First-principles data

V_O near the a-Al2O3/a-SiO2 interface, 0.1 Å into the amorphous SiO2 from interface 2, at a site bonded to 1 Al + 1 Si by TASK (remark: one site in one model; a metastable level in HSE06; a nearby site is lower; a lower state of another sort isn't counted; includes a wider rearrangement of the stack; not converged with the cell's size; the same calculation in HSE06 missed its lab check) => defect level (+2/+1) above E_V of a-Al2O3 1.38 eV